Calculated properties

When WAu (space group No. 221) is calculated with GGA-PBE, the density of states within about 0.4 eV of the Fermi level is 1.197 states/eV per atom and the energy of mixing from Au and W in the Im-3m structure is 781.4 meV/atom. When Fe substituting for Mo in a sheet of TaMoS4 (25% Fe) is calculated with GGA-PBEsol (remark: doubtful), the density of states within about 0.4 eV of the Fermi level is 0.281 states/eV per atom. We ran DFT-LDA on the point defect Vac_W^0 (next to 6 Ge and 4 Si) in ordered WGe0.75Si1.25 (space group No. 38) (supercell size: 24 atoms) and found that its density of states within about 0.4 eV of the Fermi level is 0.237 states/eV per atom. We ran GGA-PBEsol on Ta substituting for Zr in Hf2Zr2TiN5 (space group R-3m) (25% Ta) and found that its density of states within about 0.4 eV of the Fermi level is 0.340 states/eV per atom. When W3MoSTe7 (space group No. 6) is calculated with PBE+D3(BJ), the density of states within about 0.4 eV of the Fermi level is 0.316 states/eV per atom. When the point defect O_N (site 2 of 4) in TiMoN2 (space group No. 156) (doped with 25% oxygen) is calculated with DFT-LDA (remark: doubtful: the average over energy may be far from the value at the Fermi level itself, and can even change the other way), the density of states within about 0.4 eV of the Fermi level is 0.516 states/eV per atom. Measurements on CuMnSb (cubic, F-43m) find an ordered moment of 3.9 μB (for Mn, 4.2 K). We ran r2SCAN meta-GGA on CuMnSb (space group No. 119) and found that its density of states within about 0.4 eV of the Fermi level is 0.187 states/eV per atom and its largest spin moment on one atom is 4.157 μB. When ScV2Ni2N5 (space group No. 65) is calculated with GGA-PBE, the density of states within about 0.4 eV of the Fermi level is 0.629 states/eV per atom. When Ru2Rh3Co3 (space group No. 156) is calculated with LDA (VWN), the density of states within about 0.4 eV of the Fermi level is 1.304 states/eV per atom, the spin polarisation near the Fermi level is -14.31 % and the largest spin moment on one atom is 1.730 μB. We ran SCAN on theta-tantalum(III) nitride (space group No. 187) and found that its density of states within about 0.4 eV of the Fermi level is 0.043 states/eV per atom. We ran GGA-PBE on Cr4FeRu3N2 (space group No. 139) and found that its density of states within about 0.4 eV of the Fermi level is 1.131 states/eV per atom. When the point defect Vac_Cu^0 in IrCuAl4 (space group No. 97) (supercell size: 24 atoms) is calculated with GGA-PBE, the density of states within about 0.4 eV of the Fermi level is 0.417 states/eV per atom.